Within SCAN, Co₂MoSi₂V in P-4m2 (remark: doubtful: it includes the strain energy of another functional's geometry) is found to have an enthalpy of mixing ΔH_mix from the F-43m end members VCoSi and MoCoSi of 2.532 meV atom⁻¹. Within AM05, V3MoCo4Si4 in P-43m (remark: doubtful: it includes the strain energy of another functional's geometry) is found to have an enthalpy of mixing ΔH_mix from the F-43m end members VCoSi and MoCoSi of -11.04 meV atom⁻¹.